amorphous Al70Hf23Nb7 oxide; r²SCAN with HSE06's shift (remark: a learned potential made the glass); calculated Tauc gap 4.56 eV; refractive index at 633 nm 1.857
amorphous 61.9ZnO·19Ga2O3·19SnO2; r²SCAN with HSE06's shift (remark: a learned potential made the glass); refractive index at 633 nm 2.003
amorphous Si65La21B14 oxide; DFT-r2SCAN (remark: a learned potential made the glass); static dielectric constant 7.88
amorphous 72HfO2·28BaO; r²SCAN with HSE06's shift (remark: a learned potential made the glass); calculated Tauc gap 5.46 eV; refractive index at 633 nm 1.984
amorphous 66.4In2O3·23SnO2·10.6Ga2O3; r²SCAN+rVV10 (remark: a learned potential made the glass); density 6.679 g/cm³; Young's modulus 110 GPa; mean coordination of the cations 5.59; mean bond length 2.128 Å; formation energy -1.80 eV/atom
amorphous W66Ca16B18; DFT-r2SCAN (remark: a learned potential made the glass); density 12.18 g/cm³; mean coordination 11.7; mean bond length 2.870 Å; formation energy 0.361 eV/atom
amorphous 70.3HfO2·17.6Ta2O5·8.5ZrO2·3.6Al2O3; r²SCAN with HSE06's shift (remark: a learned potential made the glass); calculated Tauc gap 4.87 eV; refractive index at 633 nm 2.112
amorphous 53.1SiO2·27.1ZrO2·13Al2O3·6.8TiO2; r²SCAN+rVV10 (remark: a learned potential made the glass); density 3.267 g/cm³; Young's modulus 88.9 GPa; mean coordination of the cations 4.67; mean bond length 1.837 Å; formation energy -3.17 eV/atom
amorphous 43.9La2O3·56.1TiO2; r²SCAN with HSE06's shift (remark: a learned potential made the glass); calculated Tauc gap 4.57 eV; refractive index at 633 nm 2.142
amorphous Ge38As19Se43; DFT-r2SCAN (remark: a learned potential made the glass); static dielectric constant 14.3
amorphous 71.9HfO2·24SiO2·4.2Al2O3; r²SCAN with HSE06's shift (remark: a learned potential made the glass); calculated Tauc gap 5.65 eV; refractive index at 633 nm 1.939
amorphous 61SiO2·34GeO2·5ZnO; DFT-r2SCAN (remark: a learned potential made the glass); static dielectric constant 4.73
amorphous 79.5SiO2·14.5B2O3·6P2O5; r²SCAN+rVV10 (remark: a learned potential made the glass); density 2.160 g/cm³; Young's modulus 47.1 GPa; mean coordination of the cations 3.77; mean bond length 1.565 Å; formation energy -2.79 eV/atom
amorphous Ge8Se9S83; r²SCAN with HSE06's shift (remark: a learned potential made the glass; this method failed a lab check: Tauc gap, between like materials); calculated Tauc gap 2.40 eV
amorphous 66.4In2O3·27.6HfO2·6Ga2O3; DFT-r2SCAN (remark: a learned potential made the glass); static dielectric constant 16.6
amorphous Si25C61H14 (2.290 g/cc); r²SCAN+rVV10 (remark: a learned potential made the glass); Young's modulus 163 GPa; mean coordination 3.53; mean bond length 1.753 Å; formation energy 0.372 eV/atom; pressure 0.45 GPa
amorphous Ge18As31Te41.8Se9.2; DFT-HSE06 (remark: a learned potential made the glass); calculated gap without tail states 1.48 eV
amorphous Si15B46N5H34 (1.673 g/cc); DFT-r2SCAN (remark: a learned potential made the glass); static dielectric constant 7.56
amorphous Fe78Co12P10; DFT-r2SCAN (remark: a learned potential made the glass); density 7.494 g/cm³; mean coordination 12.6; mean bond length 2.569 Å; formation energy -0.00810 eV/atom
amorphous Ge5Te89Se6; r²SCAN with HSE06's shift (remark: a learned potential made the glass); refractive index at 1550 nm 4.742
amorphous Ge50As18Te16Se16; r²SCAN with HSE06's shift (remark: a learned potential made the glass); refractive index at 1550 nm 4.492
amorphous Al55Hf26Ti19 oxide; r²SCAN+rVV10 (remark: a learned potential made the glass); density 5.273 g/cm³; Young's modulus 143 GPa; mean coordination of the cations 5.31; mean bond length 1.935 Å; formation energy -3.36 eV/atom
amorphous Fe74B8P18; DFT-r2SCAN (remark: a learned potential made the glass); density 7.034 g/cm³; mean coordination 11.9; mean bond length 2.514 Å; formation energy -0.0987 eV/atom
amorphous Ge46Se54; DFT-r2SCAN (remark: a learned potential made the glass); static dielectric constant 17.8